crystal & functional & remark & result \\
\hline
Pnma NiGe(101) grown on P6$_{3}$mc PbI$_{2}$(0001) [4H polytype] & r²SCAN+rVV10 & - & shortest distance across 2.56 Å; interface dipole 0.31 eV \\
Fm-3m BaF2(110) on monolayer HfS2 & r²SCAN+rVV10 & an idealized interface; this method failed its lab check & inverse interface capacitance with relaxed ions 6.8 m²/F; added equivalent oxide thickness with relaxed ions 2.3 Å \\
amorphous CaGeO3 on 4H-SiC & r²SCAN with hybrid band edges & a learned potential made the glass; this method failed a lab check: barrier for electrons & electron barrier 0.291 eV \\
Cmcm MgTi$_{2}$O$_{5}$(001)/F-43m BN(110) heterojunction & r²SCAN+rVV10 with HSE06 band edges & - & valence offset (film less substrate) -1.93 eV; conduction offset (film less substrate) -3.28 eV \\
Tl(0001)/TaN(10−11) (ε-TaN type) & r²SCAN+rVV10 & - & work of separation 1.45 J/m²; work of adhesion (at most twice the metal's surface energy) 0.94 J/m²; contact angle 0 degrees; spacing 2.06 Å \\
I-42d CuInTe$_{2}$(110)/Fm-3m Mg$_{2}$Si(110) heterojunction & r²SCAN+rVV10 with HSE06 band edges & - & valence offset (film less substrate) -0.29 eV; conduction offset (film less substrate) 0.01 eV \\
a-In$_{0.7}$Hf$_{0.3}$O$_{1.65}$ on 4H-SiC & dielectric-dependent PBE0 & a learned potential made the glass & computed insulator gap 3.603 eV \\
NiSi$_{2}$(110) contact to ZrS$_{2}$ monolayer & r²SCAN+rVV10 with HSE06 band edges & this method failed a lab check: a barrier's change between two contacts, against spectra & electron barrier 0.336 eV; hole barrier 1.65 eV \\
Pnma La$_{2}$TiO$_{5}$(010)/Ibam SiSe$_{2}$(110) heterojunction & r²SCAN+rVV10 with HSE06 band edges & - & valence offset (film less substrate) -0.08 eV; conduction offset (film less substrate) 2.36 eV \\
Zr$_{3}$In gate on a-ZrO$_{2}$ & r²SCAN with HSE06 band edges & a learned potential made the glass; doubtful & hole barrier 4.20 eV \\
R-3m Sb(0001) grown on Pm-3n Nb$_{3}$Pt(111) & r²SCAN+rVV10 & - & work of separation 2.45 J/m²; shortest distance across 2.85 Å; contact potential 0.15 eV \\
a-Ta$_{0.9}$Si$_{0.1}$O$_{2.45}$ on GaN & r²SCAN with hybrid band edges & a learned potential made the glass & hole barrier 1.308 eV \\
P-6m2 WC(10-10) grown on R-3m GaGeTe(0001) & r²SCAN+rVV10 & this method failed a lab check: work of separation & work of separation 0.35 J/m² \\
F-43m ZnTe(100)/I-42d ZnSnSb$_{2}$(100) heterojunction, fit 3 & r²SCAN+rVV10 & not checked against measurements & valence offset (film less substrate) -0.43 eV; conduction offset (film less substrate) 1.09 eV \\
Si(110)/TiAl$_{2}$ interface & r²SCAN with HSE06 band edges & this method failed its lab check & electron barrier 0.32 eV; hole barrier 0.80 eV \\
YGa2 on diamond(001) & r²SCAN & - & interface energy 4.25 J/m² \\